{"formula": "LaTe3", "case": "Se substituting for Te (4-fold site) in a sheet, 1 in 24", "xc": "PBEsol", "geometric thickness (center to center of the outermost atoms) [Å]": 7.530, "mean dopant-site bond length (CN = 4) [Å]": 2.989}
{"formula": "NbWSe₂Te₂", "sg": "P6̄m2", "case": "neutral Nb antisite on the W site (Nb_W), 24-atom simulation cell", "xc": "vdW-DF-cx", "remark": "doubtful: the average over energy may be far from the value at the Fermi level itself, and can even change the other way", "DOS within ~0.4 eV of E_F [states/eV per atom]": 0.629}